Computed values

compound; symmetry; functional; remark; result
Rb₂WBr₂Cl₄; I4/mmm; r2SCAN+U+rVV10 shifted to the HSE06 gap; -; "computed absorption edge offset above E_g 1.61 eV; direct-transition absorption onset at α = 10 × 10⁴ cm⁻¹ 3.09 eV; α_dir(589 nm) 0.00 per μm; ideal solar cell efficiency for a 0.5 μm thick absorber with direct absorption only 3.7 %"
KAg₅F₆; C2/m; r2SCAN shifted to the HSE06 gap; -; "computed absorption edge offset above E_g 0.74 eV; direct-transition absorption onset at α = 10 × 10⁴ cm⁻¹ 3.82 eV; α_dir(589 nm) 0.087 per μm; ideal solar cell efficiency for a 0.5 μm thick absorber with direct absorption only 8.4 %"
Na₃HoSc₂Se₆; C2/m; r2SCAN shifted to the HSE06 gap; 4f levels left out; "computed absorption edge offset above E_g 0.75 eV; direct-transition absorption onset at α = 10 × 10⁴ cm⁻¹ 3.21 eV; α_dir(589 nm) 0.00 per μm; ideal solar cell efficiency for a 0.5 μm thick absorber with direct absorption only 2.6 %"
AgCoF₄; P2₁/c; r2SCAN+U shifted to the HSE06 gap; -; "computed absorption edge offset above E_g 0.00 eV; direct-transition absorption onset at α = 10 × 10⁴ cm⁻¹ 1.94 eV; ideal solar cell efficiency for a 0.5 μm thick absorber with direct absorption only 24.1 %"
PdTeIBr; P1̄; r2SCAN+rVV10 shifted to the HSE06 gap; -; "computed absorption edge offset above E_g 0.42 eV; direct-transition absorption onset at α = 10 × 10⁴ cm⁻¹ 1.51 eV; α_dir(589 nm) 43 per μm; ideal solar cell efficiency for a 0.5 μm thick absorber with direct absorption only 18.7 %"
Cs4K2BiP; P-6m2; r2SCAN+rVV10 shifted to the HSE06 gap; -; "computed absorption edge offset above E_g 0.38 eV; direct-transition absorption onset at α = 10 × 10⁴ cm⁻¹ 1.62 eV; α_dir(589 nm) 34 per μm; ideal solar cell efficiency for a 0.5 μm thick absorber with direct absorption only 13.5 %"
CaMoON₂; P1; r2SCAN shifted to the HSE06 gap; -; "computed absorption edge offset above E_g 0.19 eV; direct-transition absorption onset at α = 10 × 10⁴ cm⁻¹ 2.53 eV; α_dir(589 nm) 1.2 per μm; ideal solar cell efficiency for a 0.5 μm thick absorber with direct absorption only 19.7 %"
Tm3CuO6; P-1; r2SCAN shifted to the HSE06 gap; 4f levels left out; "computed absorption edge offset above E_g 0.32 eV; direct-transition absorption onset at α = 10 × 10⁴ cm⁻¹ 2.86 eV; α_dir(589 nm) 0.00 per μm; ideal solar cell efficiency for a 0.5 μm thick absorber with direct absorption only 10.9 %"
HgPdF₅; C2/c; r2SCAN shifted to the HSE06 gap; -; "computed absorption edge offset above E_g 0.24 eV; direct-transition absorption onset at α = 10 × 10⁴ cm⁻¹ 2.85 eV; α_dir(589 nm) 0.00 per μm; ideal solar cell efficiency for a 0.5 μm thick absorber with direct absorption only 12.7 %"
Cs₂TeS₂; Cmc2₁; r2SCAN+rVV10 shifted to the HSE06 gap; -; "computed absorption edge offset above E_g 0.06 eV; direct-transition absorption onset at α = 10 × 10⁴ cm⁻¹ 2.65 eV; α_dir(589 nm) 0.00 per μm; ideal solar cell efficiency for a 0.5 μm thick absorber with direct absorption only 18.6 %"
RbPmTe₄; P4/nbm; r2SCAN+rVV10 shifted to the HSE06 gap; 4f levels left out; "computed absorption edge offset above E_g 1.13 eV; direct-transition absorption onset at α = 10 × 10⁴ cm⁻¹ 2.06 eV; α_dir(589 nm) 14 per μm; ideal solar cell efficiency for a 0.5 μm thick absorber with direct absorption only 7.3 %"
Bi₄Te₃Se₃; R3m; r2SCAN shifted to the HSE06 gap + SOC; -; "computed absorption edge offset above E_g 0.01 eV; direct-transition absorption onset at α = 10 × 10⁴ cm⁻¹ 0.98 eV; α_dir(589 nm) 72 per μm; ideal solar cell efficiency for a 0.5 μm thick absorber with direct absorption only 5.0 %"